First-principles data

1. (111) RuGe2 surface [Fm-3m], 16.9 Å thick layer: DFT (LDA) density of states within about 0.2 eV of the Fermi level 0.722 states/eV per atom
2. (11-20) VNbC2 surface [P-6m2], 4.5 Å thick layer: DFT-r2SCAN density of states within about 0.2 eV of the Fermi level 0.684 states/eV per atom
3. (10-10) HfRe2 surface [P63/mmc], 9.0 Å thick layer: optB88-vdW density of states within about 0.2 eV of the Fermi level 0.972 states/eV per atom
4. (11-20) PtSeTe surface [P3m1], 11.8 Å thick layer: DFT-r2SCAN density of states within about 0.2 eV of the Fermi level 0.364 states/eV per atom
5. (11-20) trigonal Ti2C surface [R-3m], 6.2 Å thick layer: DFT-PBE density of states within about 0.2 eV of the Fermi level 1.252 states/eV per atom
6. Ba2PdO3, (100) film, ~10 Å thick: DFT-PBE density of states within about 0.2 eV of the Fermi level 0.323 states/eV per atom
7. HfTeS2 [P21/m], sheet, 1 layer: vdW-DF-cx (remark: doubtful) density of states within about 0.2 eV of the Fermi level 0.132 states/eV per atom
8. (100) W3Mo2 surface [C2/m], 13.0 Å thick layer: DFT-PBEsol density of states within about 0.2 eV of the Fermi level 0.743 states/eV per atom